compound	symmetry	case	theory	remark	result
thermal ALD of NiAl on Al/Ni-terminated NiAl(110) from Ni(acac)2, then Al(CH3CH(CH2)CH3)3	-	doses: 10 Pa for 2 s then 100 Pa for 10 s, with 5 s purges, acac: acetylacetonate	a mean-field microkinetic model on rev-vdW-DF2 (worse than guessing on published processes)	this model missed its lab check; the model has no sink for the precursor's carbon, so any that stays limits growth; no growth of NiAl, with solid C favoured; that may be false, as this functional puts deposition too far uphill	net Al gain per ALD cycle at a substrate temperature of 300 °C 0.00 atoms/nm²; net Ni gain per ALD cycle at a substrate temperature of 300 °C 0.00 atoms/nm²
gas-phase reaction Y(tBu)3 → Y(tBu)2 + tBu	-	-	CCSD(T)//PBE0-D3(BJ)	not checked against measurements	bond dissociation energy at 298 K (as an enthalpy) 246.9 kJ mol⁻¹
Langmuir–Hinshelwood reaction IrF$_2$* + H* → IrF* + HF* on the Si termination of IrSi(011) (axis convention b < a < c)	-	-	RPBE//rev-vdW-DF2	an earlier saddle may be higher	activation energy relative to the separately adsorbed reactants 0.19 eV
electron-attachment-induced NSi$_2$H$_6$ loss from gas-phase SiH$_3$(NSi$_2$H$_6$) giving SiH$_3$⁻	-	-	B2GP-PLYP-D3(BJ)//ωB97X-D3(BJ)	not checked against measurements	thermochemical threshold E$_{th}$(0 K) 3.46 eV
vacuum-separated Hf$_{0.5}$Zr$_{0.5}$O$_2$ (011) slab containing 5 cation planes and constructed from the nonpolar orthorhombic structure (space group Pbcn)	-	indexed on a 4.9 × 5.7 × 5.2 Å cell, Hf and Zr in alternate planes, bare	one-shot HSE06 on r2SCAN+rVV10 orbitals and geometries	not checked against measurements	polymorph energy of the bulk from which the slab was cut, measured from the monoclinic (P21/c) bulk 82.2 meV per cation
otherwise H-covered Si(110)	-	band of the twist of SiH2 bonded to Cl and Si (one mode per cell) at the reacting site after the step SiH2Cl2(g) → SiH2Cl* + Cl* (at two bonded surface atoms (bare Si and bare Si)), 1.3 nm² cell	rev-vdW-DF2	the product may have lower forms	ω$_{harm}$ 688 cm-1
free-standing HfO$_2$ slab (parent phase: polar orthorhombic Pca21, orientation: (001), cation layers: 6)	-	polar axis c, at -1.5% biaxial strain, bare, faces named by its polarization as cut	HSE06 on r2SCAN+rVV10 geometries	not checked against measurements; the film left that phase as it relaxed, and what it became depends on the search	slab excess energy over the equally strained bulk, divided by the combined area of both faces 1.337 J/m2; energy difference ΔE relative to the undeformed monoclinic (P21/c) bulk crystal 452.2 meV per cation; vacuum level on the side the polarization points toward minus that on the opposite side 0.00 eV
the reaction NH2NH* → NHNH* + H* on Rh(111) precovered with 11.9 F per nm²	-	1.01 nm² cell	harmonic transition-state theory on RPBE//rev-vdW-DF2	the barrier may be too high, as the path starts above the reactants' lowest state	log10 of the forward rate constant in s⁻¹ at 200 °C -19.8; log10 of the forward rate constant in s⁻¹ at 300 °C -14.0; log10 of the forward rate constant in s⁻¹ at 400 °C -9.9; log10 k$_b$ (s⁻¹ per site, unit coverages) at 300 °C -3.2
cubic In$_2$O$_3$	-	vanadium atom occupying an In lattice site, on the In site with 6 O neighbours at a mean 2.19 Å, net spin 1 μB at charge +1 and 2 μB at charge 0	HISS	-	mass-weighted displacement ΔQ between charge states +1 and 0 1.96 amu^½ Å; ΔR$_{max}$ between charge states +1 and 0 0.23 angstrom
elementary step HfCl$_2$* → HfCl* + Cl* at the Hf/N-terminated (100) surface of HfN	-	-	rev-vdW-DF2	-	length of the breaking Hf-Cl bond in the transition state 3.89 angstrom; magnitude of the TS imaginary frequency with the slab atoms held fixed 43 cm-1; q$_{ads}$(TS), net Bader charge -0.71 e; change in forward activation energy on including zero-point energy -0.02 eV
H_i near the m-HfO$_2$(001)/a-SiO$_2$ interface	-	0.6 Å into the monoclinic HfO2 from interface 2, bonded to 1 O at charge +2, bonded to 1 Hf + 1 Si at charge -1	HISS	one site in one model; its depth differs with its charge; the same calculation in HSE06 missed its lab check	trap level E$_t$(+2/+1) above E$_V$ of monoclinic HfO$_2$ 0.12 eV; trap level E$_t$(+1/-1) above E$_V$ of monoclinic HfO$_2$ 4.84 eV
non-crystalline In–Ga–Zn oxide with [In]:[Ga]:[Zn] = 3:1:1	-	O atom (neighbours In at 2.06 Å (which has 5 O), In at 2.11 Å (4 O), In at 2.13 Å (5 O); 3.67 Å from the defect) at an O vacancy (charge +1; the missing O was bonded to 3 In; nearest metals In at 1.9 Å, In at 2.1 Å, In at 2.7 Å, Zn at 3.2 Å and In at 3.6 Å)	HSE06 on r2SCAN geometries	a learned potential made the glass; this form is never the stable one in HSE06	local s spin magnetization inside the PAW sphere 0.003 electrons; on-site p spin magnetisation within the PAW radius 0.044 electrons
Si-terminated C54 TiSi2(010) with a flat, clean surface	-	cut with its top layer 0.72 Å above the next (Ti) layer, 163 Å² surface cell, with a the shortest axis and c the longest	r2SCAN + Boltzmann transport	this method missed its lab check on pure metals; the bare face reconstructs in this cell	non-specularity 1 − p of electron scattering (0 if specular) 0.432; excess resistivity × film thickness per surface, thick-film limit, mean over current directions 8.36 μΩ cm nm; resistivity size-effect coefficient per surface, Δρ × t, thick-film limit, transport along [100] 4.61 μΩ cm nm; resistivity size-effect coefficient per surface, Δρ × t, thick-film limit, transport along [001] 12.22 μΩ cm nm; drift-momentum loss fraction 1 − p on electron scattering, as calculated before relaxation (specular = 0) 0.172; excess resistivity × film thickness per surface, thick-film limit, assuming completely diffuse surface scattering 19.35 μΩ cm nm
low quartz (SiO$_2$)	-	Ir atom occupying a Si lattice site, charge -3, spin 1, about C1 symmetry, nucleus: O with 2 Si at 1.58 to 1.68 Å, 3.23 Å from the atom with the most spin	DFT-HSE06	the ground state is unsure	isotropic part of the ¹⁷O hyperfine tensor -8.03 MHz; ¹⁷O dipolar hyperfine coupling T (A∥ = a$_{iso}$ + 2T) -1.17 MHz; nuclear quadrupole coupling constant of ¹⁷O -5.28 MHz; nuclear quadrupole coupling asymmetry η 0.20; N↑ − N↓ in the atom's Voronoi cell 0.020 electrons; integrated s spin density inside the atomic PAW sphere 0.002 electrons
orthorhombic TiCu$_3$	Pmmn, No. 59	r2SCAN structure, axes a < c < b	DFT-PBEsol	-	a-axis ρ₀λ figure of merit in the constant-mean-free-path approximation 15.1 ×10⁻¹⁶ Ω m²; ρλ along the b axis at constant λ 7.43 ×10⁻¹⁶ Ω m²; (ρ₀λ)_c, constant mean free path 16.9 ×10⁻¹⁶ Ω m²; ρ·λ (constant-MFP model, with ρ taken as 3/Tr σ) 11.5 ×10⁻¹⁶ Ω m²
fluorine substituting for oxygen in amorphous indium gallium zinc oxide (In:Ga:Zn = 3:2:1)	-	at an O site originally bonded to Ga at 1.89 Å, Zn at 1.94 Å, In at 2.18 Å, In at 2.49 Å	HSE06 (relaxed in HSE06)	a learned potential made the glass; not checked against measurements; one site in one model	O-vacancy filling reaction energy vs. ½F$_2$ (q$_{empty}$ = 0, q$_{filled}$ = +1, E$_F$ at CBM, favorable below zero) -4.61 eV; O-vacancy filling reaction energy vs. ½F$_2$ (q$_{empty}$ = +2, q$_{filled}$ = +1, E$_F$ at CBM, favorable below zero) -4.75 eV